{"formula": "clean wz-ZnO(10-10) surface", "case": "ordered monolayer of the carboxylic acid C8H8O2 (R-COOH → RCOO* + H*, R = benzyl, H* on a surface anion), 2-molecule cell, 3.98 molecules/nm²", "xc": "rev-vdW-DF2", "remark": "this kind of calculation missed its lab check; such tilts were far too large", "avg. tail tilt vs. surface normal [degrees]": 51.5}
{"formula": "clean monoclinic ZrO2(001)", "case": "ordered monolayer of the alcohol C12H26O (R-OH → RO* + H*, R = dodecyl, H* on a surface anion), 2-molecule cell, 2.48 molecules/nm²", "xc": "rev-vdW-DF2", "remark": "this kind of calculation missed its lab check; such tilts were far too large; includes a rearrangement of the surface", "avg. tail tilt vs. surface normal [degrees]": 64.5}